Compound	Case	Method	Remark	Result
α-Al2O3(1-102) (initially bare) at a coverage of 1.6 HF/nm²	1.22 nm² cell	r2SCAN+rVV10	from a provisional projection	back-bond strength as mean ICOHP before modification, O–Al bonds that stay intact at surface O bonding to 1 added H -5.51 eV; mean ICOHP of the intact O–Al back bonds after modification, for surface O bonded to 1 added H -3.94 eV
AlN(0001) with 8.0 × 10¹⁴ HF/cm² adsorbed on an initial termination of 75% Al–OH and 25% Al–H2O	1.00 nm² cell	r2SCAN+rVV10	a rebuilt layer, which a real surface needn't reach; from a provisional projection; the polar slab has an unscreened field; the starting surface has a lower form	back-bond strength as mean ICOHP before modification, N–Al bonds that stay intact at surface N bonding to 1 added H -5.74 eV; mean ICOHP of the intact N–Al back bonds after modification, for surface N bonded to 1 added H -5.57 eV